Computed values

When the reaction OctSH → SH* + C8H17* (OctSH = 1-octanethiol) on clean copper (111) surface (supercell area of 1.48 nm²) is calculated with r2SCAN+rVV10, the Bader charge of the reacting Cu atom at the transition state is 0.12 e, the Bader charge of the reacting C atom at the transition state is -0.06 e and the Bader charge of the reacting S atom at the transition state is -0.32 e.